## TiMn₂Se₄ [Cm], (010) surface, 5.2 Å thick
HISS results
remark: doubtful: the cells may be in different spin or electronic states, so their differences needn't come from the stated change
maximum spin magnetic moment on a single atom: 4.526 μB

## TiGeO₄ [I4₁md], V_Ti⁰, 48 atoms/cell
r2SCAN-L results
maximum spin magnetic moment on a single atom: 0.633 μB

## CrFCl₂ [Immm]
r2SCAN+rVV10 results
maximum spin magnetic moment on a single atom: 2.520 μB

## Sc3Ru2Pt, (101) film, about 12 Å thick ({310} on the underlying cubic axes), with Co for the outermost Ru
HSE06 results
maximum spin magnetic moment on a single atom: 1.712 μB